Simulation summary

PBEsol on HSE06 geometries predicts that an Os_{Al} center in α-alumina [R3̄c, #167] (q = +1, S = 1, approximate C1 symmetry) (remark: not fully relaxed) has a net spin on all the Al atoms of 0.05 electrons, a net spin on all the O atoms of 0.58 electrons and a net spin on all the Os atoms of 1.37 electrons.